crystal & case & theory & remark & inward force on the departing fragment at 150.43 fs [eV/Å] & inward force on the departing fragment at 206.83 fs [eV/Å] & inward force on the departing fragment at 281.67 fs [eV/Å] \\
\hline
m-HfO$_2$($\bar{1}$11) surface, modified from bare by replacing O with 2 F (3.1 nm⁻²) & recoil ejection of HfF from the surface, Hf at z$_{top}$ − 1.78 Å (z$_{top}$ = highest atom), HfF kicked as one unit along the outward normal with its shared ligands, bonded to the surface via 4 Hf-O, 2 Hf-F and 1 F-Hf, A = 1.31 nm², T = 0 K, 16.55 eV recoil, single trajectory, fragment = kicked atoms + ligands that went with them − any that came off & r2SCAN molecular dynamics & may be off, as the trajectory didn't conserve energy well & 4.70 & 0.68 & 1.17 \\